- rutile tin dioxide (space group P42/mnm), Bi substituting for Sn, M_tot = 1 μ_B at q = 0, M_tot = 0 μ_B at q = -1: DD-r²SCAN (remark: such barriers missed their lab check, and real ones can be far lower) Marcus barrier for conduction-band electron capture by the 0 charge state 0.00 eV, height of the crossing point above the initial-state minimum in the configuration coordinate diagram, hole capture at q = -1 1.70 eV, hole capture barrier from Marcus theory (initial charge state -1) 1.46 eV
- HfZrO4 (space group Pc), F on O's site next to Ta on Hf's site, polar orthorhombic phase, Hf and Zr in alternate (001) planes, charge -1, spin 1/2, on the O site with 2 Hf and 2 Zr at a mean 2.19 Å, about C1 symmetry, nucleus: O with 2 Zr at 2.04 to 2.21 Å and 1 Hf at 2.11 Å, 3.56 Å from the atom with the most spin: r²SCAN on HSE06 geometries (remark: this charge is never the stable one; in a test radical the isotropic part was over 25% off the all-electron value) Fermi contact hyperfine coupling a_iso of ¹⁷O -11.0 MHz, anisotropic part b of the ¹⁷O hyperfine interaction (A∥ = a_iso + 2b) -2.98 MHz
- the gas-phase ligand exchange Co(CH2CHCH2)(CO)3 + AlH(CH3)2 → CoH(CO)3 + Al(CH2CHCH2)(CH3)2: r²SCAN-D4//ωB97X-D3(BJ) (ωB97X-V for some structures) (remark: not checked against measurements; the saddle lies below the separated products) ΔH‡(298 K) relative to separated reactants on the singlet surface 70.3 kJ/mol
- gallium nitride, defect pair of Li substituting for Ga and Zn substituting for Ga, charge -1, spin 1, about Cs symmetry, nucleus: Ga with 4 N at 1.90 to 1.95 Å, 1.95 Å from the atom with the most spin, mean of 2 alike: DD-PBE0 on HSE06 geometries nuclear quadrupole coupling constant (NQCC) of gallium-69 17.6 MHz, integrated spin magnetization in the atom's Voronoi volume -0.005 electrons
- amorphous gallium-zinc oxide (5:1 Ga:Zn), O atom (neighbours Ga at 1.81 Å (which has 4 O), Ga at 1.85 Å (5 O), Zn at 1.95 Å (4 O); 3.09 Å from the defect) at an O vacancy holding one H (charge 0; as H on metal; the missing O was bonded to 2 Ga and 2 Zn; nearest metals Zn at 1.8 Å, Ga at 1.9 Å, Ga at 2.0 Å, Zn at 2.2 Å and Ga at 3.3 Å): HSE06 on r²SCAN geometries (remark: a learned potential made the glass; it may ionize in a larger cell; this form is never the stable one in HSE06) site-projected s spin magnetisation (PAW sphere) 0.007 electrons, l = 1 projected spin population in the atom's PAW augmentation sphere 0.048 electrons
- the reaction Ta(CH3)3Cl2* → Ta(CH3)3Cl* + Cl* on Si-terminated TaSi2(10-12) precovered with 11.8 Si per nm², 1.53 nm² cell: RPBE//rev-vdW-DF2 (remark: no saddle, as the path falls straight to the products; the reactant is unbound in this method, so this means little; the top lies below the separated reactants or products) top of the proposed energy profile, referenced to the adsorbed reactant -0.16 eV
- the aqueous cleavage of the Si-O bond of Si(OH)F2-OH by HF2⁻ with NH4⁺, 3 further explicit waters, etchant at 1 mol/L, its parts already together, associative path: LC-ωPBE-D3(BJ)/SMD//B3LYP-D4 (remark: this method missed its lab check) maximum Gibbs energy rise from the reactants or any minimum to a later transition state at 25 °C 41.2 kJ/mol, log10(k_Eyring/s⁻¹) per bond at 25 °C with 1 mol/L pre-associated etchant 5.6
- polar Pca2₁ phase of HfO2 with 6.25 cat.% Ca and compensating vacancies on 3.12% of O sites, (001) layer under equibiaxial strain of +2%, one Hf30Ca2O62 special quasi-random cell, domain-wall-free switching with interchange of spacer and polar sublayers: r²SCAN+rVV10 (remark: this method missed its lab check; real films switch at far lower fields) intrinsic Ec from the steepest slope of the path (forward) 14.8 MV/cm, intrinsic coercive field from the maximum slope of the switching path, backward 15.6 MV/cm
- amorphous In-Ga-Zn-O (In:Ga:Zn = 5:1:6), O atom (bonded to 3 In and 1 Zn; to 4 In and 1 Zn without the defect; 2.77 Å from the defect) at an O vacancy holding one H (charge -1; as H on metal; the missing O was bonded to 4 In; nearest metals In at 1.5 Å, In at 2.1 Å, In at 2.2 Å, In at 2.5 Å and Zn at 3.7 Å): r2SCAN (remark: such values missed their lab check; a learned potential made the glass; it may ionize in a larger cell; metals trap two of the electrons, and in HSE06 such forms are almost never as stable as charge +1) ¹⁷O NMR quadrupolar coupling parameter C_Q 2.17 MHz, EFG asymmetry parameter η 0.13
- hydrogen-occupied oxygen vacancy (one H) in a-In-Ga-Sn-O, metal atomic ratio In:Ga:Sn = 4:1:1, over 10 sampled electron-trap-capable sites, EC − EF = 0 eV: HSE06 (relaxed in HSE06) (remark: a learned potential made the glass; not checked against measurements) percentage of sites whose stable charge state is +1 100 %
- zinc-blende boron nitride, Mn substituting for B, M_tot = 4 μ_B at q = 0, M_tot = 5 μ_B at q = -1: r2SCAN (remark: such energies were too low in their lab check) vertical transition energy for radiative electron capture, initial charge state 0 1.88 eV, E_opt (vertical), electron photoionization to the conduction band from charge -1 2.92 eV, vertical emission energy for radiative capture of a hole by the defect in charge state -1 2.08 eV, optical ionization energy (vertical) for hole detrapping from charge 0 3.12 eV
- Ru(0001), with a full layer of H in fcc hollows, F atom (bonded to Ru of the surface; F-surface Ru 2.10 Å) of reacted ClF3 (split into ClF2 (on Ru) and F (on Ru)), coverage 0.99 per nm²: PBEsol ΔSCF on r²SCAN+rVV10 geometries (remark: not checked against measurements; other products may be lower) ΔEB(F 1s) + Φ(adsorbate-free surface), relative to the average over 3 F bonded to Cl in gaseous ClF3 -5.43 eV
- amorphous Ga-Zn oxide (Ga:Zn = 2:1), Ga atom (bonded to 4 O; 3.90 Å from the defect) at interstitial H (charge +1; as a hydroxyl; nearest metals Ga at 2.4 Å, Zn at 2.5 Å, Zn at 2.6 Å, Ga at 2.8 Å and Ga at 3.1 Å): LAK on r²SCAN geometries (remark: such values missed their lab check; a learned potential made the glass) nuclear quadrupole coupling constant C_Q of ⁷¹Ga -12.1 MHz
- gaseous Si(GeH3)Cl3, name: trichloro(germyl)silane: G0W0@ωB97X-D3(BJ)//ωB97X-D3(BJ) negative of the energy of occupied level 1 relative to vacuum, counted from the highest, degenerate levels grouped 10.7 eV, negative of the energy of occupied level 2 relative to vacuum, counted from the highest, degenerate levels grouped 11.9 eV, negative of the energy of occupied level 3 relative to vacuum, counted from the highest, degenerate levels grouped 12.2 eV, negative of the energy of occupied level 4 relative to vacuum, counted from the highest, degenerate levels grouped 12.8 eV, negative of the energy of occupied level 5 relative to vacuum, counted from the highest, degenerate levels grouped 13.0 eV, negative of the energy of occupied level 6 relative to vacuum, counted from the highest, degenerate levels grouped 13.9 eV
- carbon (space group Fd-3m), La on a lattice site, charge state q = 0, spin S = 1/2: PBEsol (remark: rough, as its electronic state depends on the k-points) distance between La and its nearest C neighbour 1.97 Å, 2nd to 4th shortest La–C interatomic distance 2.05 Å
- reaction Ti(N(CH3)2)2Cl2(g) + 3/2 [AlI3]2(g) + 9/2 H2(g) → TiAl(s) + 2 AlCl(g) + HN(CH3)2(g) + CH3NCH2(g) + 9 HI(g): CCSD(T) with measured sublimation enthalpies and rev-vdW-DF2's formation energy of the solid reaction enthalpy at 298 K 14.78 eV
- magnesium oxide, defect pair of Sc substituting for Mg and a vacancy on the Mg sublattice, charge +2, spin 3/2, about C2v symmetry, nucleus: Sc with 6 O at 2.05 to 2.17 Å, part of the defect, 3.57 Å from the atom with the most spin: DD-PBE0 on HSE06 geometries (remark: transition-metal guests' couplings missed their lab check) Fermi contact hyperfine coupling of ⁴⁵Sc -0.14 MHz, b(⁴⁵Sc) (where A∥ = a + 2b) 0.16 MHz
- amorphous MgAl2O4, one Ar atom, at one cell's bottleneck, in a ring of 4 Al, 1 Mg and 5 O atoms, centred 1.29 Å from the nearest atom of the undisturbed glass, closest contact Ar to Al 2.23 Å, at the transition state: r²SCAN+rVV10 (remark: a learned potential made the glass; bonds of the glass change; a lower path may be missing) net Bader charge of the argon atom -0.11 e, largest atomic displacement u_max (glass atoms only) 1.80 Å, E_strain (glass) 2.69 eV, residual network strain energy once the penetrant is removed 0.66 eV
- niobium carbide (space group Fm-3m), Si substituting for Nb: r2SCAN Si Bader charge 2.48 e, Si magnetic moment 0 Bohr magnetons, relaxation volume -4.2 Å^3, minimum Si-C distance 2.11 Å
- alpha-AlF3 (01-12), 6-fold coordinated site, reaction Al* + 3 F* + 3 HCl(g) → Al vacancy + AlCl3(g) + 3 HF(g) at a top Al atom (originally bonded to 6 F), periodic surface cell, 1.92 nm² in area: ωB97M-V//r²SCAN+rVV10 (remark: r2SCAN+rVV10 missed its lab check on which materials etch) overall energy of reaction per atom etched 6.18 eV
- amorphous indium-gallium oxide (2:1 In:Ga), H atom (neighbours In at 1.88 Å (which has 5 O), In at 2.07 Å (5 O); nearest O at 2.55 and 2.58 Å) at an O vacancy holding one H (charge -1; as H on metal; the missing O was bonded to 4 In; nearest metals In at 2.1 Å, In at 2.2 Å, In at 2.3 Å, In at 2.4 Å and Ga at 2.7 Å): HSE06 on r²SCAN geometries (remark: such values missed their lab check, which had only other elements; a learned potential made the glass; it may ionize in a larger cell; metals trap two of the electrons, and in HSE06 such forms are almost never as stable as charge +1; the sign means little, as η is near 1) quadrupolar coupling C_Q(²H) 0.033 MHz, EFG asymmetry parameter η 0.98
- protonolysis reaction SiH2I2(g) + H2O2(g) → SiH2IOOH(g) + HI(g): PBE0-D3(BJ)//ωB97X-D3(BJ) (remark: the same calculation in ωB97M-V missed its lab check on activation energies; part of the path wasn't followed, so the barrier may be higher) ΔH‡(298 K) relative to separated reactants on the singlet surface 46.7 kJ/mol
- amorphous Si3N4 with 4.3 NH2 and 4.3 NH per nm², C atom (in C11H20O2; bonded to 2 C and O) of reacted 2,2,6,6-tetramethyl-3,5-heptanedione (enol) (inserted into a surface Si-N bond), coverage 0.43 per nm²: HSE06 ΔSCF on r²SCAN+rVV10 geometries (remark: not checked against measurements; one small patch, and a learned potential made the glass; the surface is metastable, as it has a lower form; other products may be lower) core-level C 1s binding-energy shift (relative to C bonded to O and 2 C in gaseous Hthd, 1.32, 1.37 and 1.51 Å from its heavy neighbours) -2.12 eV
- germanium (space group Fd-3m), He interstitial at the 30° Shockley partial dislocation, Burgers vector 1/6⟨112⟩, line along ⟨110⟩, glide plane (111), core structure: glide set, with its core atoms paired along the line, one defect per 16.1 Å of line: r2SCAN (remark: this method missed its lab check in Si) segregation energy to the dislocation for charge state 0, sign chosen so that positive means attraction 0.56 eV
- amorphous indium-zinc oxide (5:1 In:Zn), interstitial H (charge 0; with a neutral H atom or a hole on O): r2SCAN (remark: not checked against measurements; a learned potential made the glass; such forms are almost never the stable ones; most sites ionize in HSE06) total In, Ga and H hyperfine broadening of the ESR signal (1σ), average of 4 sites 30.3 mT, σ of the entire EPR pattern (In, Ga and H hfs), min of 4 sites 21.4 mT, greatest overall electron spin resonance rms line width due to In, Ga and H hyperfine structure among 4 sites 48.8 mT, 1σ spread of ΔB_rms for the full ESR pattern from In, Ga and H hyperfine splittings (4 sites) 12.6 mT
- alpha-quartz GeO2 (space group P3121), interstitial H next to interstitial H, charge 0, C2 symmetry, local vibrational mode: the highest of 5, mainly a stretch of H-H: r2SCAN fraction of the mode's kinetic energy on one of the two H atoms of the defect 0.50, E_kin(atom)/E_kin(mode) for the other of the two H atoms in the defect 0.50, tilt of the oscillation direction away from the c-axis for the other H atom of the defect complex 89 °
- oxidation of the Ge–H bond in the germanium cluster model Ge(GeH3)3-H by ClO⁻ in water, concerted oxidation with 3 additional explicit waters, etchant concentration 1 mol L⁻¹: ωB97M-V/C-PCM//B3LYP-D4 (remark: this method missed its lab check) reactant-complex free energy at 25 °C, referenced to the free reactants 45.2 kJ/mol, Gibbs energy of the transition state relative to the separated reactants (Ge-O forms, H-O forms, Ge-H breaks and O-Cl breaks, 25 °C) 115.6 kJ/mol, product-complex free energy at 25 °C, referenced to the free reactants -309.2 kJ/mol
- amorphous InGaZnO4, O atom (bonded to 1 Ga and 3 Zn; 3.40 Å from the defect) at an O vacancy holding one H (charge -1; as H on metal; the missing O was bonded to 3 In and 1 Zn; nearest metals In at 2.1 Å, In at 2.1 Å, In at 2.4 Å, Zn at 2.4 Å and Zn at 3.0 Å): r2SCAN (remark: not checked against measurements; a learned potential made the glass; it may ionize in a larger cell; metals trap two of the electrons, and in HSE06 such forms are almost never as stable as charge +1; without the cell's charged background, about 0.2 eV higher per unit of positive charge; with the core hole its sign may differ) O 1s binding energy shift in the initial-state approximation, relative to the O mean in the pristine film 0.46 eV, initial-state O 1s core-level binding energy shift relative to the same atom in the defect-free structure 0.02 eV
- amorphous ZrO2, reaction Zr-O + H2S → Zr-SH + H-O of one molecule with one Zr-O bond, at one 2.01 Å bond picked for a low transition state, with the attacked Zr bonded to 6 O, and the leaving O to 3 Zr at angles of 99° and 151° to the bond: PBE0-D3(BJ) on r²SCAN+rVV10 geometries (remark: not checked against measurements; a learned potential made the glass; other bonds change too; the search is unsure in glasses with a metal) insertion energy of the intact molecule from the gas phase to a site beside the bond in the empty glass 0.87 eV
- gaseous Fe(C2Me2)(CO)3, name: (2-butyne)tricarbonyliron: G0W0@ωB97X-D3(BJ)//ωB97X-D3(BJ) (remark: not checked against measurements) negative of the energy of occupied level 1 relative to vacuum, counted from the highest, degenerate levels grouped 8.4 eV, negative of the energy of occupied level 2 relative to vacuum, counted from the highest, degenerate levels grouped 8.5 eV, negative of the energy of occupied level 3 relative to vacuum, counted from the highest, degenerate levels grouped 9.5 eV, negative of the energy of occupied level 4 relative to vacuum, counted from the highest, degenerate levels grouped 10.0 eV, negative of the energy of occupied level 5 relative to vacuum, counted from the highest, degenerate levels grouped 10.4 eV, negative of the energy of occupied level 6 relative to vacuum, counted from the highest, degenerate levels grouped 14.6 eV
- amorphous indium-zinc oxide (2:1 In:Zn), Zn atom (bonded to 4 O; 3.94 Å from the defect) at interstitial H (charge -1; as a hydroxyl; nearest metals Zn at 2.3 Å, Zn at 2.4 Å, Zn at 2.7 Å, In at 2.7 Å and In at 3.0 Å): r2SCAN (remark: such values missed their lab check; a learned potential made the glass; it may ionize in a larger cell; metals trap two of the electrons, and in HSE06 such forms are almost never as stable as charge +1) ⁶⁷Zn quadrupolar coupling constant C_Q 22.9 MHz, EFG asymmetry parameter η 0.39
- Ti2N (space group P42/mnm), added Nb atom, having taken the site of one Ti, which it pushed off: r2SCAN Nb magnetic moment 0 Bohr magnetons, relaxation volume 13.7 Å^3, minimum Nb-N distance 2.10 Å